Computed values

Formula	Symmetry	System	Functional	Remark	Result
zinc-blende indium monophosphide	-	complex of a beryllium dopant on an indium site and a phosphorus-on-indium antisite, charge -1, Cs symmetry, local vibrational mode: the 10th highest of 13 found about its light atoms, in a phonon gap	r²SCAN	further local modes may be missing; the cell may be too small	higher of the kinetic energy distribution (KED) fractions for the 2 phosphorus atoms 2.26 Å from the defect's beryllium 0.17; higher of the kinetic energy distribution (KED) fractions for the 2 phosphorus atoms 2.24 Å from the defect's beryllium 0.16; fraction of the mode's kinetic energy on a P atom 2.24 Å from the defect's Be atom (smaller fraction of 2 such atoms) 0.15; fraction of the mode's kinetic energy on one P atom 2.90 Å from the defect P atom 0.10; fraction of the mode's kinetic energy localized on the defect's Be atom 0.09; fraction of the mode's kinetic energy localized on the defect's P atom 0.03
ordered Hf0.5Zr0.5O2	Pc	complex of a lanthanum dopant on a hafnium site and a hydrogen interstitial, polar orthorhombic phase, Hf and Zr in alternate (001) planes, charge -2, C1 symmetry, local vibrational mode: the 3rd highest of 3	r²SCAN	-	fraction of the mode's kinetic energy localized on the defect's H atom 0.93; normalized kinetic energy distribution (KED) weight in the mode for a neighboring O atom 2.22 Å away from the defect's H 0.03
wurtzite GaN	P63mc	In on Ga's site next to Li on Ga's site, charge -2, Cs symmetry, local vibrational mode: the 9th highest of 9, in a phonon gap	r²SCAN	-	fraction of the mode's kinetic energy localized on the defect's Li atom 0.29; normalized kinetic energy distribution (KED) weight in the mode for a neighboring N atom 2.02 Å away from the defect's Li 0.26; mode kinetic energy fraction on the larger contributor of 2 nearby Ga atoms 0.07; fraction of the mode's kinetic energy on a nearby Ga atom (smaller contribution of 2 such atoms) 0.07; normalized kinetic energy distribution (KED) weight in the mode for a neighboring N atom 2.03 Å away from the defect's Li 0.04; normalized kinetic energy distribution (KED) weight in the mode for a neighboring N atom 1.99 Å away from the defect's Li 0.04
hafnium(IV) oxide	Pca2_1	complex of a titanium dopant on a hafnium site and a hydrogen interstitial, charge -2, C1 symmetry, local vibrational mode: the 3rd highest of 3	r²SCAN	-	fraction of the mode's kinetic energy localized on the defect's H atom 0.90; normalized kinetic energy distribution (KED) weight in the mode for a neighboring O atom 2.15 Å away from the defect's H 0.04; normalized kinetic energy distribution (KED) weight in the mode for a neighboring O atom 2.29 Å away from the defect's H 0.03
bixbyite In2O3	Ia-3	Si on In's site next to interstitial O, charge +2, C1 symmetry, local vibrational mode: the 5th highest of 5, in a phonon gap	r²SCAN	may lie within the host's longitudinal optical band	normalized kinetic energy distribution (KED) weight in the mode for a neighboring O atom 1.78 Å away from the defect's Si 0.15; normalized kinetic energy distribution (KED) weight in the mode for a neighboring O atom 1.77 Å away from the defect's Si 0.12; fraction of the mode's kinetic energy localized on the defect's Si atom 0.08; normalized kinetic energy distribution (KED) weight in the mode for a neighboring O atom 1.74 Å away from the defect's Si 0.08; fraction of the mode's kinetic energy localized on the defect's O atom 0.08; normalized kinetic energy distribution (KED) weight in the mode for a neighboring O atom 1.91 Å away from the defect's Si 0.05
theta-aluminum(III) oxide	-	complex of a gallium dopant on an aluminum site and a hydrogen interstitial, charge +1, C1 symmetry, local vibrational mode: the highest of 3, mainly a stretch of O-H	r²SCAN	-	fraction of the mode's kinetic energy localized on the defect's H atom 0.89; normalized kinetic energy distribution (KED) weight in the mode for a neighboring O atom 1.09 Å away from the defect's H 0.08
alpha-quartz germanium(IV) oxide	P3_121	complex of an aluminum dopant on a germanium site and a phosphorus dopant on a germanium site, charge 0, C1 symmetry, local vibrational mode: the 10th highest of 12, in a phonon gap	r²SCAN	-	fraction of the mode's kinetic energy on a nearby Ge atom (smaller contribution of 2 such atoms) 0.06; KE(O)/KE(mode) for O at 1.73 Å from defect Al (higher ratio of 2 such atoms) 0.06; fraction of the mode's kinetic energy localized on the defect's Al atom 0.04; kinetic energy distribution (KED) fraction for the more weakly contributing of 2 O atoms located 1.73 Å from the defect Al 0.02
cubic gallium monoarsenide	-	complex of a beryllium dopant on a gallium site and a nitrogen dopant on an arsenic site, charge -1, C3v symmetry, local vibrational mode: the 4th highest of 4, 2-fold degenerate	r²SCAN	-	fraction of the mode's kinetic energy localized on the defect's Be atom 0.71; fraction of the mode's kinetic energy localized on the defect's N atom 0.19
cubic boron monoarsenide	-	complex of an arsenic-on-boron antisite and a hydrogen interstitial, charge +1, C3v symmetry, local vibrational mode: the 2nd highest of 2, a bend or wag of H across its bond to As, 2-fold degenerate	r²SCAN	the cell may be too small	fraction of the mode's kinetic energy localized on the defect's H atom 0.96
hexagonal La2O3	P-3m1	F on O's site next to Si on La's site, charge 0, at a 4-fold site of O, C1 but nearly Cs symmetry, local vibrational mode: the 2nd highest of 2	r²SCAN	-	fraction of the mode's kinetic energy localized on the defect's Si atom 0.40; KE(O)/KE(mode) for O at 1.73 Å from defect Si (higher ratio of 2 such atoms) 0.26; kinetic energy distribution (KED) fraction for the more weakly contributing of 2 O atoms located 1.73 Å from the defect Si 0.24; vibration angle of the defect's Si atom with respect to the c-axis 89 deg
3C-carborundum	F-43m	complex of a boron dopant on a silicon site and a carbon-on-silicon antisite, 3C polytype, charge +1, Cs symmetry, local vibrational mode: the 5th highest of 6, mostly of atoms other than the defect's C and B, in a phonon gap	r²SCAN	the structure may be metastable in r2SCAN	squared amplitude of the normalized mass-weighted eigenvector on a C atom 1.64 Å from the defect B, largest of 3 such values 0.38; 2nd largest fractional contribution to the mode kinetic energy among the 3 C neighbours 1.64 Å away from the B of the defect 0.12; mode KE fraction on one C at 1.64 Å from defect B (3rd highest of 3 values) 0.12; fraction of the mode's kinetic energy localized on the defect's B atom 0.08
zinc-blende ZnS	-	phosphorus dopant on a sulfur site, charge -1, Td symmetry, local vibrational mode: the highest of 2, 3-fold degenerate	r²SCAN	-	fraction of the mode's kinetic energy localized on the defect's P atom 0.74; squared amplitude of the normalized mass-weighted eigenvector on a Zn atom 2.26 Å from the defect P, largest of 4 such values 0.05; 2nd largest fractional contribution to the mode kinetic energy among the 4 Zn neighbours 2.26 Å away from the P of the defect 0.05; mode KE fraction on one Zn at 2.26 Å from defect P (3rd highest of 4 values) 0.05; kinetic energy fraction of the mode localized on the 4th largest contributor of the 4 Zn neighbors at 2.26 Å from the defect P 0.05
C-type yttrium sesquioxide	-	complex of a zirconium dopant on an yttrium site and an oxygen interstitial, charge +1, C1 symmetry, local vibrational mode: the only one, mainly a stretch of O-O	r²SCAN	-	fractional contribution to the kinetic energy of the mode from one oxygen atom located 1.48 Å from the defect oxygen 0.53; fraction of the mode's kinetic energy localized on the defect's O atom 0.47; angle between ⟨110⟩ and the displacement of the defect O atom 3 deg
baddeleyite (zirconium(IV) oxide)	-	complex of a carbon dopant on an oxygen site and a nitrogen dopant on an oxygen site, charge +3, at a 3-fold site of O, C1 symmetry, local vibrational mode: the only one, mainly a stretch of N-C	r²SCAN	-	fraction of the mode's kinetic energy localized on the defect's C atom 0.54; fraction of the mode's kinetic energy localized on the defect's N atom 0.46
2H-tungsten(IV) sulfide	-	complex of a carbon dopant on a sulfur site and the tungsten vacancy, 2H polytype, at the measured lattice, charge -2, C1 symmetry, local vibrational mode: the 3rd highest of 4	r²SCAN	-	fraction of the mode's kinetic energy localized on the defect's C atom 0.90; fractional contribution to the mode kinetic energy from a W neighbour 2.13 Å away from the C of the defect 0.05; vibration angle of the defect's C atom with respect to the c-axis 86 deg